Calculations on a Hf atom (in C13H17HfO4; bonded to O and 6 C, and to 2 O of the surface) of the adsorbed product of the step O-Hf(MeCp)2(OMe)* + O3 → O-Hf(MeCp)(OMe)(MeCpO3)* (earlier: Hf(MeCp)2Me(OMe) binds at O-H and loses Me as CH4) on α-cristobalite SiO2(101) with 4.9 Q³ silanols/nm² (surface coverage 0.61 nm⁻²) with r2SCAN+rVV10 (remark: the product may have lower forms) yield a Hf–O bond length of 2.00 Å, a length of the shortest hafnium–carbon bond of 2.29 Å, a largest bonded Hf–C distance of 2.53 Å, a shortest Hf–O bond length to the surface of 1.96 Å, a length of the longest bond from hafnium to surface oxygen of 2.68 Å and a vertical position with respect to the top non-H surface atom prior to adsorption of 1.6 Å.